At the DFT (LDA) level, HfZrCo2Zn2 [Amm2] (shear strain of +3% between the [010] and [100] directions) shows a density of states N(E) averaged over approximately EF ± 0.2 eV of 0.568 states/eV per atom.